According to r2SCAN+rVV10, monoclinic cesium silver strontium bromide CsAgSrBr₄ (space group P2₁/m) has a mean atomic volume of 34.3 Å3/atom.